DFT results

According to r2SCAN+rVV10, AcPuTe<sub>2</sub> (space group R-3m) has a m(Pu) of 5.39 Bohr magnetons and a m(Te) of -0.03 Bohr magnetons.
At the r2SCAN level, P<sub>2</sub>O<sub>5</sub> (space group P4<sub>1</sub>2<sub>1</sub>2) shows a conduction-band density-of-states effective mass of 0.52 m_e, a N<sub>C</sub> (300 K) of 9.4e+18 cm⁻³, a ΔE to next CB of 1.78 eV, a hole effective mass of 3.7 m_e, a valence band DOS mass of 3.7 m_e and an effective density of states for holes at T = 300 K of 1.8e+20 cm⁻³.
At the r2SCAN level, LaAu2Sb (space group Pmmn) shows an enthalpy of formation of -0.76 eV atom⁻¹.
According to r2SCAN, ZrAuB (space group Cmcm) has a K<sub>0</sub> of 189 GPa.